crystal  space group  theory  remark  GaAl3Sb4–GaAl3As4 mixing energy (Pm endmembers as reference) [meV atom⁻¹]
GaAl3SbAs3  Pm  WC  doubtful: it includes the strain energy of another functional's geometry  22.99